First-principles data

## ZnWO₄, ultrathin sheet, ε_biax = +1% in plane
PET-OMAD-S (machine-learned potential) results
energy relative to the unstrained cell: 1.885 meV/atom
mean in-plane stress, positive in tension: 1.578 N/m

## karrooite (MgTi2O5) (space group Cmcm), +1% biaxial strain in the (100) plane
GGA-PBEsol results
energy relative to the unstrained cell: 1.713 meV/atom
mean in-plane stress, positive in tension: 2.469 GPa

## In3AlN4 (space group Pm), -2.25% uniaxial strain along [010]
PET-MAD-S 1.6 (machine-learned potential) results
energy relative to the unstrained cell: 4.465 meV/atom
uniaxial stress, positive in tension: -4.493 GPa

## Y₂ScInN₄ (space group C2/m), uniaxially strained by +2.4% along [001]
PET-MAD-S 1.6+D3(BJ) (machine-learned potential) results
energy relative to the unstrained cell: 5.969 meV/atom
uniaxial stress, positive in tension: 5.985 GPa

## Fe2Pt3Ni3 (space group P4mm), +2% biaxial strain in the (001) plane
PET-OMat-S (machine-learned potential) results
energy relative to the unstrained cell: 7.047 meV/atom
mean in-plane stress, positive in tension: 4.018 GPa

## BaSiO₃ (space group Amm2), (001) in-plane biaxial strain of +2%, no out-of-plane cell relaxation
RPBE results
energy relative to the unstrained cell: 7.675 meV/atom
mean in-plane stress, positive in tension: 4.132 GPa

## ZrTi₃NbN₅ (space group I4mm), -1.2% equibiaxial strain in (001)
GGA-PBEsol results
remark: doubtful
energy relative to the unstrained cell: 7.117 meV/atom

## ZrHfGe₂Si₂ (space group C2), uniaxially strained by -0.75% along [001]
PET-MAD-S 1.6 (machine-learned potential) results
energy relative to the unstrained cell: 0.640 meV/atom
uniaxial stress, positive in tension: -1.641 GPa

## BaSrRuO4 (space group I4mm), +1% biaxial strain in the (001) plane
PET-MAD-S 1.6 (machine-learned potential) results
energy relative to the unstrained cell: 2.451 meV/atom
mean in-plane stress, positive in tension: 2.721 GPa

## MgZnO₂ (space group P-4m2), -0.75% equibiaxial strain in (001)
r²SCAN results
energy relative to the unstrained cell: 0.443 meV/atom
mean in-plane stress, positive in tension: -0.808 GPa

## InTl₂GaSe₄ (space group P2/m), +0.5% equibiaxial strain in (001)
GGA-PBEsol results
energy relative to the unstrained cell: 0.252 meV/atom
mean in-plane stress, positive in tension: 0.444 GPa

## Fe₂PtNi (space group Cmmm), (010) in-plane biaxial strain of -3%, no out-of-plane cell relaxation
EAM (force field) results
energy relative to the unstrained cell: 25.26 meV/atom
mean in-plane stress, positive in tension: -12.27 GPa

## Ga₅As₄Sb (space group Cm), uniaxially strained by -1.5% along [010]
GGA-PBEsol results
energy relative to the unstrained cell: 1.794 meV/atom
uniaxial stress, positive in tension: -1.629 GPa

## K₄ZnCSe (space group R3m), -3% equibiaxial strain in (0001)
GGA-PBE results
energy relative to the unstrained cell: 7.147 meV/atom
mean in-plane stress, positive in tension: -1.263 GPa

## Na₅Cl₄Br (space group R-3m), -0.75% equibiaxial strain in (0001)
GGA-PBEsol results
energy relative to the unstrained cell: 0.574 meV/atom
mean in-plane stress, positive in tension: -0.337 GPa

## SiC (space group P63mc), -0.5% biaxial strain in the (0001) plane
PET-OMat-S (machine-learned potential) results
energy relative to the unstrained cell: 0.954 meV/atom
mean in-plane stress, positive in tension: -2.946 GPa

## Sc₃InN₄ (space group R-3m), -1% equibiaxial strain in (0001)
PET-OMAD-S+D3(BJ) (machine-learned potential) results
energy relative to the unstrained cell: 3.122 meV/atom
mean in-plane stress, positive in tension: -4.551 GPa

## InGa₂As₂Sb (space group Imm2), -1% equibiaxial strain in (001)
GGA-PBEsol results
energy relative to the unstrained cell: 1.472 meV/atom
mean in-plane stress, positive in tension: -0.908 GPa

## kalsilite KAlSiO₄ (space group P31c), -2% equibiaxial strain in (0001)
PET-OMat-S (machine-learned potential) results
energy relative to the unstrained cell: 4.668 meV/atom
mean in-plane stress, positive in tension: -2.588 GPa

## MnFe2Pt3Ni6 (space group Pmm2), +1.2% biaxial strain in the (100) plane
MACE-MPA-0 (machine-learned potential) results
energy relative to the unstrained cell: 2.888 meV/atom
mean in-plane stress, positive in tension: 2.979 GPa

## InSe, ultrathin sheet, ε_biax = +1% in plane
r²SCAN results
energy relative to the unstrained cell: 1.176 meV/atom
mean in-plane stress, positive in tension: 0.347 N/m

## α-PbO2-type TiO₂, -1.5% equibiaxial strain in (100)
MACE-MPA-0 (machine-learned potential) results
energy relative to the unstrained cell: 4.234 meV/atom
mean in-plane stress, positive in tension: -4.334 GPa

## TaN (space group I41md), -2% biaxial strain in the (001) plane
r²SCAN results
remark: doubtful
energy relative to the unstrained cell: 25.25 meV/atom

## Si6GeSn5 (space group P3m1), -1% biaxial strain in the (0001) plane
PET-OMat-S+D3(BJ) (machine-learned potential) results
energy relative to the unstrained cell: 1.971 meV/atom
mean in-plane stress, positive in tension: -1.252 GPa

## Cu₂CdSnO₄ (space group P-3m1), (11-20) in-plane biaxial strain of +1.6%, no out-of-plane cell relaxation
r²SCAN results
energy relative to the unstrained cell: 6.254 meV/atom
mean in-plane stress, positive in tension: 4.440 GPa

## IrCoGeSi (space group P2₁), uniaxially strained by +2% along [001]
r²SCAN results
energy relative to the unstrained cell: 1.165 meV/atom
uniaxial stress, positive in tension: 1.436 GPa

## YGa₂AlN₄ (space group Pm), (001) in-plane biaxial strain of +1.6%, no out-of-plane cell relaxation
PET-OMAD-S (machine-learned potential) results
energy relative to the unstrained cell: 6.851 meV/atom
mean in-plane stress, positive in tension: 5.179 GPa

## In₄Te₂SeS (space group Cm), -0.75% equibiaxial strain in (100)
GGA-PBE results
energy relative to the unstrained cell: 0.544 meV/atom
mean in-plane stress, positive in tension: -0.365 GPa

## anti-CdCl2-type Cs₂O, +2.4% equibiaxial strain in (0001)
r²SCAN results
energy relative to the unstrained cell: 2.939 meV/atom
mean in-plane stress, positive in tension: 0.554 GPa

## Si3Ge3N8 (space group Pm), +1.2% biaxial strain in the (001) plane
GGA-PBE results
remark: doubtful
energy relative to the unstrained cell: 3.807 meV/atom

## Ta₂W₂CN (space group P2/m), uniaxially strained by -1.5% along [100]
MACE-MPA-0 (machine-learned potential) results
energy relative to the unstrained cell: 2.822 meV/atom
uniaxial stress, positive in tension: -4.595 GPa

## Ga4Al4As7Sb (space group Pm), -3% uniaxial strain along [001], other dimensions held
GFN1-xTB (tight binding) results
energy relative to the unstrained cell: 6.456 meV/atom
uniaxial stress, positive in tension: -3.162 GPa